Simulation summary

transition-state theory on rev-vdW-DF2//r2SCAN+rVV10 (no better than guessing on published processes) gives the initial uptake of bis(ethylcyclopentadienyl)ruthenium after the inhibitor ethanol (100 Pa; a full layer wherever it stays) on bare TiN(100) versus amorphous Si3N4 with 4.3 NH2 and 4.3 NH per nm² (precursor at 10 Pa) (remark: this method missed its lab check on sticking probabilities; first steps on ideal surfaces, not a film's selectivity; one patch of a glass that a learned potential made; the slab has a lower form; this approach missed its lab check on selectivity; uptake on Si3N4 is rough; uptake on TiN(100) is rough) a log₁₀ of the uptake selectivity ratio, TiN(100) over Si3N4, at 150 °C of -4.1, a log₁₀ of the uptake selectivity ratio, TiN(100) over Si3N4, at 250 °C of -3.2 and a log₁₀ of the uptake selectivity ratio, TiN(100) over Si3N4, at 350 °C of -2.6.